First-principles data

## hexagonal YSiGe (space group No. 187), 100% unlike-species pairs, P-6m2 ordering
PET-OMat-S (machine-learned potential) results
enthalpy of formation: -0.48 eV per atom